compound & symmetry & case & functional & remark & result \\
\hline
heterobilayer with GaSe-structured AlTe on top of polar α-In$_2$Se$_3$ & - & 1×1 on 1×1 cells, the polar layer strained to fit, the polar layer's dipole towards GaSe-type AlTe, which lies on its fourfold side & HSE06 on r2SCAN+rVV10 geometries & not checked against measurements & VBM with respect to the top-side vacuum level (at 0.33 of the way from Γ to M) -5.572 eV; VBM weight on layer 1 from the bottom 100 %; VBM weight on layer 2 from the bottom 0.00 %; conduction band minimum at Γ relative to the top vacuum level -3.931 eV; fraction of the CBM probability density in layer 1 from the bottom 90 %; fraction of the CBM probability density in layer 2 from the bottom 10 % \\
amorphous Al$_2$O$_3$ film surface with an areal OH density of 7.2/nm² & - & Mo(CO)6 adsorbed on a full inhibitor layer of bis(dimethylamino)dimethylsilane (bound by SiMe2(NMe2)2 + H* → SiC4H12N* + C2H7N; 1.8 per nm²), less one molecule per cell,, 1.11 nm² supercell, gas pressure 10 Pa & transition-state theory on optB88-vdW//r2SCAN+rVV10 & not checked against measurements; one patch of a glass that a learned potential made; the slab has a lower form; with estimated vibrations & log10 of the equilibrium site occupancy (fraction of sites) by the intact molecule at 250 °C, neglecting reactions -4.4 \\
the gas-phase dissociative electron attachment e⁻ + Ru(C2Me2)(CO)3 → Ru(CO)3⁻ + MeC≡CMe & - & C2Me2: 2-butyne & B2GP-PLYP-D3(BJ)//ωB97X-D3(BJ) & not checked against measurements & 0 K thermochemical limit for the reaction 0.03 eV \\
niobium & Im$\bar{3}$m & oxygen interstitial at a coherent twin boundary (CTB) lying on (112), after a lateral shift from the ideal structure & RPBE on r2SCAN geometries & not checked against measurements; may be too low, as whole planes slid; may not be converged with the cell's size & ΔE$_{seg}$, most favourable site in the fault, negative values favouring segregation 0.148 eV \\
an antiparallel bilayer of SnS2 on GaS midway between AbbA BaC and AbbA CbA stacking & - & sites lettered from the bottom, anions in capitals, strained to a common lattice & HSE06-D3(BJ) on r2SCAN+rVV10 geometries & not checked against measurements & dipole potential step (upper vacuum relative to lower vacuum) -8.8 mV \\
gas-phase dissociation Hf(MeCp)Me(OMe)⁻ → Hf(MeCp)Me⁻ + OCH3 & - & - & ωB97M-V//ωB97X-D3(BJ) & not checked against measurements; more diffuse functions might bind the anion more & dissociation energy at 0 K 4.93 eV \\
bare Cu(111) & - & reaction [C4H9S]* + HfCpCl3 → Cl* + [C4H9S]Hf(C5H5)Cl2 (HfCpCl3 = trichloro(cyclopentadienyl)hafnium) at a full inhibitor layer of butanethiol (bound by BuSH → C4H9S* + ½ H2; 6.1 per nm²), less one molecule per cell,, 1.48 nm² cell & rev-vdW-DF2//r2SCAN+rVV10 & not checked against measurements & reaction energy between isolated reactants and isolated products 0.59 eV \\
an O vacancy in amorphous In-Ga-Zn oxide (In:Ga:Zn = 2:1:1) & - & 171-atom sample no. 4 & HISS & a learned potential made the glass; not checked against measurements; corrected for the glass's own relaxation & defect level +2/0 below E$_C$ (positive = below the CBM), with each charge state at its minimum-energy site -0.10 eV \\
gas-phase reaction TaCp(CO)4 → TaCp(CO)3 + CO & - & - & a collision-limit estimate on r2SCAN-D4//PBE0-D3(BJ) with Lindemann falloff & not checked against measurements; a ground state's spin is unsure; the products need a change of spin & common logarithm of an upper bound to k in s⁻¹ at 300 °C, N$_2$ bath gas at 100 Pa -2.2 \\
Ba3Ga2Al3 & P63/mmc & r2SCAN structure & HSE06 & - & ρλ along the a axis at constant λ 32.1 ×10⁻¹⁶ Ω m²; resistivity–mean free path product for transport along c, constant-λ approximation 27.6 ×10⁻¹⁶ Ω m²; ρ·λ (constant-MFP model, with ρ taken as 3/Tr σ) 30.5 ×10⁻¹⁶ Ω m² \\
adlayer of Me-amd on Sc/Si-terminated ScSi(010) (axes c < a < b) & - & 1.16 nm² cell, Me-amd: N,N'-dimethylacetamidinate & RPBE//rev-vdW-DF2 & not checked against measurements; a forced packing, past saturation & adlayer formation energy per adsorbate at 4.3 nm⁻², from CH$_4$(g), NH$_3$(g) and H$_2$(g) 5.33 eV \\
Ta(HCl)(NH)Cl adsorbed on the N-terminated (10$\bar{1}$1) surface of ε-TaN & - & - & r2SCAN+rVV10//rev-vdW-DF2 & the same calculation in rev-vdW-DF2 missed its lab check; some starts fell apart, so it may be short-lived & ΔE$_f$ [Ta(s), HCl(g), NH$_3$(g), H$_2$(g) reference] -3.90 eV \\